First-principles data

formula; symmetry; theory; result
tetragonal Li2ScGe2 (lithium scandium germanide); I4/mmm; r2SCAN meta-GGA; "shear modulus 37 GPa; Young's modulus 91 GPa"
orthorhombic Li6O2Te; Pnma; r2SCAN meta-GGA; net moment 0.00 μB per atom